First-principles data

4H-silicon carbide (space group P63mc), migration of the Sn_Si–V_Si pair, path: the lowest for long-range travel within one plane, charge 0 by PBEsol (remark: a rival form or path lies close; the supercell may bias an open shell's anisotropy; not checked against measurements) → minimum eigenvalue of ΔP_ij = P_ij(saddle) − ⟨P_ij(ground state)⟩, averaged over orientations, P being the elastic dipole tensor (positive for expansion) 3.8 eV, intermediate principal value of the saddle-point elastic dipole tensor relative to the orientation-averaged ground state (positive = expansive) 9.2 eV, highest principal value of the activation elastic dipole tensor (saddle point minus orientation-averaged ground state, positive for expansion) 33.2 eV